Computed values

With HISS+SOC, we obtain for Ba2HgO2Br2 [C2/m] a calculated band gap of 5.44 eV.
With r²SCAN, we obtain for Sc3GaO [P6_3/mmc] a calculated band gap of 0.00 eV.
Calculations on Mg4Rh8AlSi3 [Pm-3m] with HSE06 yield a calculated band gap of 0.00 eV.
With r2SCAN+rVV10, we obtain for the (100) surface of Y2MnAsO8 [I-4m2] (10.6 Å film) a calculated band gap of 1.27 eV.